Simulation summary

Si(111) with one H on each top Si atom, etch step (*Si)GeH3 + HF(g) → *SiH + GeH3F(g) (HF breaking the last Ge-Si back bond), surface area of 1.15 nm² per cell by transition-state theory on ωB97M-V//r2SCAN+rVV10 with a CCSD(T) cluster correction (remark: r2SCAN+rVV10 missed its lab check on barriers) → log10 of the pseudo-first-order rate constant in s⁻¹ per free site, from the gas at 1 Torr and 25 °C -31.3, log10 of the pseudo-first-order rate constant in s⁻¹ per free site, from the gas at 1 Torr and 250 °C -16.6, log10 of the pseudo-first-order rate constant in s⁻¹ per free site, from the gas at 1 Torr and 600 °C -8.7, common logarithm of the elementary-step rate constant in s⁻¹ at 25 °C, referenced to the adsorbed state -24.0
polar o-ZrO2 co-doped on the cation sublattice with Sc (6.25%) and V (6.25%), zero external stress, one Zr28Sc2V2O64 SQS supercell, one domain, index 1 for the long axis and 3 for the polar axis, pointing along P relative to fluorite by r²SCAN (remark: not checked against measurements) → piezoelectric constant e33 -1.80 C/m², piezoelectric constant e31 -2.31 C/m², piezoelectric constant e32 -2.26 C/m², piezoelectric constant e15 -0.48 C/m², piezoelectric constant e24 0.69 C/m²
SiI3CH3* → CH3* + SiI3* on Cu(111) by optB88-vdW//rev-vdW-DF2 (remark: the same calculation in rev-vdW-DF2 missed its lab check; the path may rise further; only an estimate, as no saddle converged; further bonds break past the saddle; the top lies below the separated reactants or products) → activation energy from the adsorbed reactant 0.02 eV, saddle-point energy with respect to the gaseous reactant -0.92 eV
anatase TiO2 (I41/amd), Cu on Ti's site, charge +2, spin 5/2, about Cs symmetry by HSE06 (remark: a lower, rearranged state exists) → sum of Cu atomic spin populations 1.08 electrons, sum of O atomic spin populations 4.04 electrons, sum of Ti atomic spin populations -0.12 electrons
low-density amorphous InGaZnO4 (5.24 g/cm³), O atom (bonded to 3 In; to 4 In without the defect; 2.93 Å from the defect) at an O vacancy holding one H (charge +1; as H on metal; the missing O was bonded to 2 In and 1 Ga; nearest metals Ga at 1.8 Å, In at 2.3 Å, In at 2.4 Å, Ga at 3.3 Å and In at 3.4 Å) by r²SCAN (remark: not checked against measurements; a learned potential made the glass; without the cell's charged background, about 0.2 eV higher per unit of positive charge; with the core hole its sign may differ) → initial-state oxygen 1s core-electron binding energy minus its mean value in the film without defects -0.23 eV, O 1s binding energy shift in the initial-state approximation, relative to the same atom without the defect -0.23 eV
gas-phase reaction Sn(vinyl)Cl3 → SnCl3 + vinyl by r2SCAN-D4//PBE0-D3(BJ) (remark: not checked against measurements) → BDE_298 277.3 kJ/mol
clean CoSi2(111) surface with Si–Co–Si trilayer termination, surface Co atom (bonded to 7 Si, and to I of the adsorbate; 0.5 Å below the adsorbate-free surface's top heavy atom) beside reacted HI (split into I (on Co and Si) and H (on Co)), areal coverage of 0.91 per square nanometer by RPBE ΔSCF on r2SCAN+rVV10 geometries (remark: its lab check passed, but had no case like this; other products may be lower) → Co 2p3/2 binding energy shift relative to the substrate peak -0.29 eV
Ru(Me-amd)2(CO)2 adsorbed on Ru/Si-terminated CsCl-type RuSi(110), Me-amd: N,N'-dimethylacetamidinate by detailed balance with unit sticking on rev-vdW-DF2 (remark: this method missed its lab check on binding energies) → log10(k_des/s⁻¹) at 200 °C 9.4, log10(k_des/s⁻¹) at 300 °C 11.3, log10(k_des/s⁻¹) at 400 °C 12.5
the gas-phase dissociative ionization e⁻ + RhF3 → RhF2⁺ + F + 2 e⁻ by r2SCAN-D4//ωB97X-D3(BJ) (remark: not checked against measurements) → thermodynamic threshold energy at 0 K 13.59 eV
Sn-doped polar orthorhombic ZrO2 (Pca2₁) with Sn on 12.5% of cation sites, σ = 0, Zr28Sn4O64 SQS (one configuration), homogeneous P reversal through Pbcm, O anions traversing the metal planes by r2SCAN+rVV10 → V/N_cation at the transition state 32.99 Å³, calculated band gap E_g (at the transition state) 4.25 eV
gas-phase conversion of ScCl3 to Sc(CH3O)Cl2 via protonolysis by CH3OH with release of HCl by CCSD(T)//ωB97X-D3(BJ) (remark: the same calculation in ωB97M-V missed its lab check on transition metals' reaction enthalpies) → Δ_rH(298 K) 7.6 kJ/mol
a Si dangling bond (backed by two C and one N) near the interface of nitrided SiO2 on 4H-SiC(11-20), 0.7 Å into the 4H-SiC from interface 2 by HSE06 (remark: one site in one model; this method failed its lab check) → ε(+1/0) − E_VBM, 4H-SiC 1.41 eV, ε(0/-1) − E_VBM, 4H-SiC 2.77 eV